Task: estimate the HSE06 result for Cd on Zr's site in monoclinic ZrO2 (space group P21/c) (charge -1, spin 1/2, about C1 symmetry, nucleus: Zr with 7 O at 2.06 to 2.29 Å, 2.15 Å from the atom with the most spin) (remark: this charge is never the stable one; the isotropic part lacks core polarization).
Answer: axial ⁹¹Zr hyperfine coupling b (A∥ = a + 2b) 0.61 MHz